Calculations on YCd4PO4 [P4/mmm] (+1.6% biaxial strain in the (001) plane) with rev-vdW-DF2 (remark: doubtful: it includes the strain energy of another functional's geometry) yield a ΔE vs. the undeformed cell of 8.574 meV/atom.

With PBEsol, we obtain for a nanosheet of SnO a lattice parameter a of 3.779 Å, a ⟨d$_{NN}$⟩ of 2.226 Å, a height difference Δz between the highest and lowest atoms of 2.352 Å, a shortest O–neighbor distance in the first coordination shell of 2.226 Å and a longest O bond length in the first coordination shell of 2.226 Å.

Calculations on LaKSiS$_4$ [P2$_1$/m] ((001) biaxial strain, ε = -1.2%) with r²SCAN yield a calculated lowest direct bandgap of 3.048 eV.

With HSE06@PBE, we obtain for wurtzite ZnS ((10$\bar{1}$0) biaxial strain, ε = -1%) a calculated lowest direct bandgap of 3.259 eV. In the lab, unstrained ZnS (2H, P63mc) shows a band gap of 3.91 eV (2 K, gap at Gamma).

Calculations on Nb$_3$HfO$_8$ [C2/m] with LDA yield a formation enthalpy of -3.28 eV/atom.

With PET-OMAD-S (machine-learned potential), we obtain for Al$_3$Ga$_3$As$_2$Sb$_4$ [Cm] a formation enthalpy of -0.17 eV/atom.

With r²SCAN, we obtain for a sheet of Mo2ReS3Se3 (+0.75% biaxial strain in its plane) (remark: doubtful: the average over energy may be far from the value at the Fermi level itself, and can even change the other way) a density of states within about 0.2 eV of the Fermi energy of 0.397 states/eV per atom.

With PET-OMat-S (machine-learned potential), we obtain for Zn$_2$NiPd [P4/mmm] (under uniaxial strain of +1.6% in the [110] direction) a V/N of 13.3 Å3/atom.